Calculated properties

Compound; Space group; System; Functional; Remark; Result
reactant complex of the gas-phase reaction MoO2(acac)2 + cyclo[NHSiH2NHSiH2] → MoO(cyclo[NSiH2NHSiH2])(acac)2(OH); -; "singlet; second reactant: a molecular model of a silazane ring of two Si; surface modeled: silicon nitride; acac: acetylacetonate"; ωB97X-D3(BJ); a structure keeps a stray imaginary mode; entropy change from the isolated reactants at 298 K and 1 bar -168.5 J/(mol K)
h-boron nitride; -; As interstitial defect; DD-RSH-CAM; "a lower state may be missing; a further charge may be stable; this method missed its lab check"; minimum stable charge q_min -3 e
diffusion of the interstitial C along the coincidence interface of Al3Sc(111) with N-terminated wurtzite AlN(000-1); -; commensurate 4:13 interface supercell, rotated 13.9°, AlN strained 3.2%/3.2%; RPBE; "the same calculation in r2SCAN missed its lab check; an idealized interface"; "activation energy for migration along [10-1] 1.37 eV; activation energy for migration along [-12-1] 1.37 eV; migration barrier along the easiest direction, referenced to bulk -0.38 eV; migration barrier in the easiest direction minus the bulk's, plus the segregation energy -1.47 eV"
MoCo2B4; Immm, #71; -; r²SCAN; not checked against measurements; "ballistic conductance per unit area across the (001) plane 0.393 ×10¹⁵ S/m²; ballistic conductance per unit area across the (100) plane 0.512 ×10¹⁵ S/m²; ballistic conductance per unit area across the (010) plane 0.598 ×10¹⁵ S/m²; ballistic conductance per unit area across the (110) plane 0.576 ×10¹⁵ S/m²; ballistic conductance per unit area across the (101) plane 0.509 ×10¹⁵ S/m²; ballistic conductance per unit area across the (011) plane 0.588 ×10¹⁵ S/m²"
slab of Pca2_1 Hf0.5Zr0.5O2(001) in contact on both sides with the (001) surface of short-circuited copper electrodes; -; t_FE = 8 cation layers, ordered alloy, Cu (FCC) strained to match the FE, single domain, abrupt metal/FE interfaces, P = 0 for cubic fluorite; RPBE on r2SCAN+rVV10 geometries; not checked against measurements; out-of-plane electric field E_z inside the film (negative if antiparallel to P) 1.9 MV/cm
hydroxylated (101) surface of α-cristobalite SiO2, 4.9 OH nm⁻², all single silanols; -; "reaction O-ZnMe* + H → O-Zn(CH2)* + H2 (hydrogen abstraction by a radical; following O-H* + ZnMe2 → O-ZnMe* + CH4; the grafted Zn is bonded to one O of the surface), surface cell area 1.63 nm²"; rev-vdW-DF2//r2SCAN+rVV10; not checked against measurements; "energy of adsorption before reaction, with negative values for bound states -0.08 eV; overall reaction energy, from separated reactants to separated products -0.13 eV; pre-desorption reaction energy, from separated reactants to adsorbed products -0.22 eV; product desorption energy 0.08 eV"
amorphous InGaZnO_x (In/Ga/Zn molar ratio 3/1/1); -; "Ga atom (bonded to 5 O; 3.94 Å from the defect) at an O vacancy holding one H (charge -1; as H on metal; the missing O was bonded to 2 In and 2 Zn; nearest metals Zn at 1.9 Å, In at 2.2 Å, In at 2.3 Å, Zn at 2.3 Å and Zn at 3.0 Å)"; r²SCAN; "not checked against measurements; a learned potential made the glass; it may ionize in a larger cell; metals trap two of the electrons, and in HSE06 such forms are almost never as stable as charge +1; without the cell's charged background, about 0.2 eV higher per unit of positive charge; with the core hole its sign may differ"; "initial-state chemical shift of the Ga 1s binding energy from its mean in the defect-free film -0.12 eV; initial-state contribution to the Ga 1s binding energy shift, referenced to the same atom with no defect present 0.13 eV"
amorphous Al2O3 with an amorphous HfO2 overlayer; -; "Hf atom (bonded to 6 O at 1.99 to 2.22 Å; 2.4 Å from the defect's centre; 1.7 Å into the amorphous HfO2 from the interface) at an O vacancy (charge +2; 0.1 Å into the amorphous Al2O3 from the interface) in a stack"; r2SCAN ΔSCF on HSE06 geometries; "atoms' shifts narrowly missed their lab check; one small model of the interface; includes a wider rearrangement of the stack; atoms move off their sites; a lower structure may be missing; the frozen core made Hf's shifts 21% too large in test molecules"; Hf 4f core-level shift relative to the same atom in the defect-free structure 0.34 eV
Cu_4 on Cl-terminated Si(100)-(2×1), one Cl per dimer atom; -; putative global minimum, unreacted with the surface; rev-vdW-DF2; "the same calculation in r2SCAN+rVV10 missed its lab check; an atom lies within the surface; includes the cost of raising sunken adatoms to the surface; rests on an intact structure that is metastable against reacting with the surface"; "energy gain per atom on clustering of isolated adatoms (positive if clustering is favourable) 0.54 eV; detachment energy of one atom to an isolated adatom 0.79 eV"
aqueous Si-O scission with HF as the etching species (SiF3-OSiH3 cluster for SiO2); -; A-type (associative) path, +1 explicit H2O, 1 M etchant; ωB97M-V/SMD//B3LYP-D4; "this method missed its lab check; no saddle was found, so a constrained structure stands in for it"; ΔE_el of the Si–O bond-breaking transition state TS3 vs. separated reactants -3.2 kJ mol⁻¹
hafnium(IV) silicate; I41/amd, #141; Ru at the Si position; r2SCAN with HSE06 band edges; "less sure for a partly filled d or f shell; a charge may not be stable; the host's gap may be too narrow"; "(−/2−) CTL above the VBM 5.38 eV; (−/2−) CTL below the CBM 1.87 eV; (2−/3−) CTL above the VBM 5.42 eV; (2−/3−) CTL below the CBM 1.83 eV"
iridium; Fm-3m, #225; Si-O complex (substitutional Si and off-center substitutional O on two Ir sites), 108-site supercell, pair separation 4.53 Å, lattice-site separation 3.85 Å, no common host neighbors, O coordinated by 3 Ir; r²SCAN; -; "closest O-Ir contact 2.00 Å; distance of the oxygen atom from its nominal lattice position 1.11 Å"
galena (lead monosulfide); -; Cl at the S position; r2SCAN+rVV10 with HSE06 band edges + a hydrogenic model with r2SCAN's band mass; "spin-orbit coupling matters here, and is left out; this method missed its lab check"; "(+/0) CTL above the VBM 0.80 eV; (+/0) CTL below the CBM 0.00 eV"
gaseous WF5(OSiMe3); -; name: pentafluoro(trimethylsiloxo)tungsten; binary-encounter-Bethe (BEB) theory on G0W0 levels//ωB97X-D3(BJ); not checked against measurements; "Maxwellian electron-impact ionization rate coefficient at T_e = 2 eV 1.5e-16 m³/s; Maxwellian electron-impact ionization rate coefficient at T_e = 3 eV 1.9e-15 m³/s; Maxwellian electron-impact ionization rate coefficient at T_e = 5 eV 1.8e-14 m³/s; Maxwellian electron-impact ionization rate coefficient at T_e = 10 eV 1.2e-13 m³/s"
hafnium(III) nitride; Fm-3m, #225; diffusion of interstitial Ir; r²SCAN; not checked against measurements; "E_m (3D) 1.63 eV; solution energy at the highest saddle point, relative to bulk Ir 10.47 eV; relative energy of the true interstitial configuration, referenced to the most stable configuration with the atom on a host site 1.22 eV; migration barrier for purely interstitial diffusion, without occupying a host lattice site 0.41 eV"
amorphous ternary oxide containing indium and gallium in a mole ratio of 1 to 1; -; "O atom (of those within 4 Å) whose 1s level changes most at an O vacancy holding one H (charge -1; with two electrons trapped on metals)"; LAK on r2SCAN geometries; "such values missed their lab check; a learned potential made the glass; some sites may ionize in a larger cell; some sites aren't minima in HSE06; some sites include a lasting rearrangement of the glass; most sites are probably less stable than at charge +1"; "6-site mean of the magnitude of C_Q = eQV_zz/h for O-17 bound to 3 In and 1 Ga 2.49 MHz; 8-site mean of the magnitude of C_Q = eQV_zz/h for O-17 bound to 1 In and 2 Ga 4.60 MHz"